B3PW91 gives orthorhombic RbLiI2 (space group Cmcm, orthorhombic) a calculated minimum direct band gap of 5.177 eV.
rVV10 predicts that rhombohedral NbSe2 (space group R-3m, rhombohedral) has a density of electronic states g(E) within roughly 0.2 eV on either side of the Fermi level of 0.665 states/eV per atom and an avg. Fermi velocity vF of 4.096 10⁵ m/s.
LDA (VWN) gives MoPd4 (space group I4/m) a density of electronic states g(E) within roughly 0.2 eV on either side of the Fermi level of 0.834 states/eV per atom.
MS-PBEl predicts that tetragonal W2Nb2Si7Ge (space group I4mm, tetragonal) has a cell volume per atom of 14.2 Å3/atom.
HSE06 predicts that tetragonal Ti2NbSb (space group P4/mmm, tetragonal) (remark: doubtful: it includes the strain energy of another functional's geometry) has a formation energy per atom of -0.42 eV atom⁻¹.
HSE06+D3(BJ) gives hexagonal InAl3Se4 (space group P63mc, hexagonal) an elastic stiffness coefficient c13 of 12.94 GPa, an elastic stiffness coefficient c33 of 46.44 GPa, an elastic stiffness coefficient c44 of 11.95 GPa and a Poisson's ratio from the Hill-averaged bulk and shear moduli of 0.252.
PBEsol predicts that tetragonal InBi (space group P4/nmm, tetragonal) (shear strain of +0.75% between the [100] and [001] directions) has a density of electronic states g(E) within roughly 0.2 eV on either side of the Fermi level of 0.270 states/eV per atom, an avg. Fermi velocity vF of 6.627 10⁵ m/s, a ΔE vs. the undeformed cell of 0.162 meV/atom and a tangential stress of 0.234 GPa.
LDA gives rhombohedral Cd4SSeTe2 (space group R3m, rhombohedral) (+1% (0001) biaxial strain, out-of-plane dimension fixed) a ΔE vs. the undeformed cell of 2.165 meV/atom and a half-trace of the in-plane stress tensor (compression negative) of 1.148 GPa.